DFT results

* Ga<sub>5</sub>As<sub>3</sub>Sb<sub>2</sub> [Cm]: GGA-PBE formation energy from the elements -0.25 eV atom⁻¹
* ferroelectric orthorhombic ZrO<sub>2</sub>: rev-vdW-DF2 (remark: doubtful: it includes the strain energy of another functional's geometry) formation energy from the elements -3.67 eV atom⁻¹ [lab value: ZrO2 (monoclinic, P21/c): formation enthalpy = -3.7806 eV/atom (298 K)]
* Ge4STeSe2 [Pm, no. 6]: LDA (remark: doubtful: it includes the strain energy of another functional's geometry) formation energy from the elements -0.14 eV atom⁻¹
* pyrite-type PtAs<sub>2</sub>: GGA-PBEsol calculated band gap E<sub>g</sub> 0.19 eV [lab value: band gap = 0.8 eV (polycrystal, thermal gap, approximate, sintered sample, from 700-1000 K data, resistivity vs temperature)]
* VFe3N [P4/mmm]: GGA-PBEsol (remark: doubtful) density of states within about 0.4 eV of the Fermi energy 1.039 states/eV per atom, degree of spin polarisation around E<sub>F</sub> -15.08 %, largest on-site spin moment 2.221 Bohr magnetons
* Be<sub>3</sub>ZnO<sub>4</sub> [Amm2], F<sub>O</sub> center (next to 4 Be), 1 in 16: GGA-PBE ΔE<sub>sub</sub> 1.74 eV
* NbMo [Cmm2], neutral v<sub>Nb</sub> center (site 1 of 3), 24-atom cell: r²SCAN density of states within about 0.4 eV of the Fermi energy 0.754 states/eV per atom
* Ga<sub>2</sub>Al<sub>2</sub>SbAs<sub>3</sub> [R3m]: GGA-PBE formation energy from the elements -0.34 eV atom⁻¹
* epsilon-Cu3Sn [Pmmn], (100) surface, 8.5 Å film: LDA E<sub>vac</sub> − E<sub>F</sub> 4.89 eV
* wurtzite AlSb [P6<sub>3</sub>mc], (11-20) surface, 4.4 Å film: GGA-PBE ionization potential 5.31 eV [lab value: AlSb (phase not stated): ionisation energy = 5.22 eV (photothreshold)]
* mohite (Cu<sub>2</sub>SnS<sub>3</sub>), Zn<sub>Cu</sub> center (site 1 of 2), 8.33% Zn: GGA-PBEsol calculated electronic gap between occupied and empty levels 0.000 eV
* SnGeO<sub>4</sub> [Cmmm], neutral v<sub>Ge</sub> center, 24-atom cell, from the pure elements: optB86b-vdW (remark: doubtful: it includes the strain energy of another functional's geometry) energy of formation 11.64 eV
* Ti<sub>3</sub>AlN<sub>4</sub> [P3m1], neutral Li<sub>i</sub> center, 32-atom cell: GGA-PBEsol maximum host-atom displacement Δr<sub>max</sub> 0.177 Å
* Hf<sub>2</sub>SSe<sub>3</sub> [P-3m1]: PET-OMat-S+D3(BJ) (machine-learned potential) formation energy from the elements -1.43 eV atom⁻¹
* Ir3Rh [I4/mmm], (100) surface, 7.6 Å film: SevenNet-l3i5 (machine-learned potential) surface formation energy 2.23 J/m^2
* In<sub>2</sub>AlP<sub>2</sub>Sb [Imm2]: HSE06@PBE calculated band gap E<sub>g</sub> 0.95 eV
* Hf2Zr2TiN5 [R3m], neutral H interstitial, 40-atom cell: r²SCAN density of states within about 0.4 eV of the Fermi energy 0.310 states/eV per atom
* ZnPt, (001) film, about 7 Å thick, with Al for the outermost Pt: GGA-PBEsol (remark: doubtful) density of states within about 0.2 eV of the Fermi energy 0.342 states/eV per atom
* NiPt<sub>3</sub>O<sub>8</sub> [P-3m1]: rev-vdW-DF2 mean atomic volume 11.3 Å³ per atom
* Sn<sub>4</sub>As<sub>3</sub> [R-3m], neutral v<sub>As</sub> center (site 1 of 2), 28-atom cell: r²SCAN average nearest-neighbor outward relaxation at the defect site -0.098 Å, maximum host-atom displacement Δr<sub>max</sub> 0.168 Å
* TaSiC2 [P63mc], P substituting for C (next to 3 Si and 1 Ta), 1 in 16: GGA-PBEsol density of states within about 0.4 eV of the Fermi energy 0.338 states/eV per atom
* KNaH2SeS [Pm]: r²SCAN directionally averaged hole effective mass (harmonic mean) 0.969 m0
* GaAlAsBi [R3m], Zn<sub>Ga</sub> center, 1 in 7: LDA ΔE<sub>sub</sub> 0.20 eV
* ZrSiO [P4/nmm], neutral v<sub>Si</sub> center, 24-atom cell: GGA-PBE density of states within about 0.4 eV of the Fermi energy 0.303 states/eV per atom